orthorhombic Ni5YB2 (space group Immm), neutral Y vacancy defect, 32-atom supercell, elemental reference states
functional: GGA-PBEsol
defect formation enthalpy ΔHf: 4.84 eV

tetragonal AlPt5Mg4 (space group P4/mmm), neutral antisite Pt on the Mg sublattice (site 1 of 2), 40-atom supercell, elemental reference states
functional: BEEF-vdW
remark: doubtful: it includes the strain energy of another functional's geometry
defect formation enthalpy ΔHf: 1.45 eV

rhombohedral Bi6AuPd3Sb2 (space group R-3), (0001) facet, d_slab = 11.9 Å
functional: GGA-PBEsol
calculated energy band gap: 0.00 eV

hexagonal AlMoTiC (space group P63mc), neutral antisite C on the Al sublattice, 32 atoms per supercell
functional: vdW-DF3-opt2
N(E) within ~0.4 eV of EF: 0.469 states/eV per atom